formula, case, method, remark, result
the reaction N2* → 2 N* on Mo(110) precovered with 10.7 F per nm², 1.12 nm² cell, optB88-vdW//rev-vdW-DF2, "not checked against measurements; the layer rearranges into a higher form than its reference, and a lower one may exist; the layer has a lower arrangement that the search missed", ΔE of reaction with adsorbates at infinite separation -2.00 eV
"hydrogenated amorphous silicon carbonitride (a-SiCN:H, 21 at.% H, Si46N32C26H28 cell)", "reaction Si-H + H2O → Si-OH + H2 of one molecule with one Si-H bond, scissile bond 1.49 Å, one site picked for a low-lying TS, Si reaction center bound to 1 H, 1 N and 2 C, departing H bound to 1 Si", rev-vdW-DF2 on r2SCAN+rVV10 geometries, the same calculation in r2SCAN+rVV10 missed its lab check on reaction energies; the glass is a bond-switching model; this glass's gap and easiest reactions may be those of defects, "ΔE_rxn (vs. free molecule + empty glass, by-product removed to the gas phase, negative = favourable) -0.99 eV"